When CH2CCHCCH2* → CH2CCHCCH* + H* on η2-CuAl(001) (Al/Cu-terminated, axis convention b < c < a) is calculated with optB88-vdW//rev-vdW-DF2 (remark: not checked against measurements), the ΔE of reaction with adsorbates at infinite separation is 0.45 eV.
When O–P bond scission of PO* to O* + P* over Rh(100) is calculated with RPBE//rev-vdW-DF2 (remark: not checked against measurements), the ΔE of reaction with adsorbates at infinite separation is 0.34 eV.
We ran rev-vdW-DF2 on the surface step Si3H8* + F* → SiH3SiH2SiH2* + HF* on Si-terminated tetragonal MoSi2(112) with 14.5 F per nm² already adsorbed (supercell area of 1.24 nm²) (remark: not checked against measurements; the surface itself rearranges; the layer rearranges into a lower form than its reference; an adsorbed state may be short-lived; the layer rearranges into a higher form than its reference, and a lower one may exist; the layer has a lower arrangement that the search missed; may include a further rebuilding of the surface) and found that its ΔE of reaction with adsorbates at infinite separation is 1.18 eV.
When the reaction Al(N(CH3)2)(iPr-amd)* → Al(iPr-amd)* + N(CH3)2* on Al/Cu-terminated θ-CuAl2(101) (iPr-amd: N,N'-diisopropylacetamidinate) is calculated with optB88-vdW//rev-vdW-DF2 (remark: this method puts whole depositions too far uphill), the ΔE of reaction with adsorbates at infinite separation is 0.53 eV.
When the reaction Si-O + H2 → Si-H + H-O of one molecule with one Si-O bond in SiO2 in a low-density amorphous state (averaged over 3 representative bonds) is calculated with rev-vdW-DF2 on r2SCAN+rVV10 geometries (remark: the same calculation in r2SCAN+rVV10 missed its lab check on reaction energies; the glass is a bond-switching model; at some sites the attacked bond doesn't fully break), the overall reaction energy from the free gas molecule and guest-free glass to the product (negative if downhill) is 1.65 eV.
We ran RPBE//r2SCAN+rVV10 on the reaction OH* + H2O2 → OOH* + H2O (surface group's replacement) on hydroxylated wurtzite ZnO(0001) with 5.6×10¹⁴ cm⁻² bridging OH groups (1.08 nm² supercell) (remark: not checked against measurements; the polar slab has an unscreened field; the product isn't quite the equation's) and found that its E_rxn (separated products vs. separated reactants) is -0.51 eV, its pre-desorption reaction energy, from separated reactants to adsorbed products is -0.93 eV and its product desorption energy is 0.42 eV.
When the reaction 2 Sb (top layer) → Sb2(g) + a dimer vacancy (desorption of a group V dimer) at the two atoms of one dimer (bare Sb and bare Sb) on clean GaAs(001)(2×4)-β2 (topmost dimer, cell area 2.55 nm²) is calculated with ωB97M-V//r2SCAN+rVV10 (remark: not checked against measurements; its electronic state is in doubt), the ΔE_rxn (separated products) is 4.02 eV.
When the reaction Si-O + H2S → Si-SH + H-O of one molecule with one Si-O bond in fluorine-doped silicate glass (SiOF) with 7 at% F (Si36F8O68 supercell) (averaged over 3 representative bonds) is calculated with r2SCAN+rVV10 (remark: this method missed its lab check on reaction energies; the glass is a bond-switching model; at some sites the attacked bond doesn't fully break), the overall reaction energy from the free gas molecule and guest-free glass to the product (negative if downhill) is 1.23 eV.